DFT results

## normal spinel Al2MgO4, Zn_Al defect
r²SCAN results
Bader charge on Zn for defect charge state q = -1: 1.34 e

## Mg3CdTe4 (space group P-43m), interstitial Zn, an ordered alloy
r2SCAN+rVV10 results
Bader charge on Zn for defect charge state q = +2: 0.56 e
Bader charge on Zn for defect charge state q = 0: -0.26 e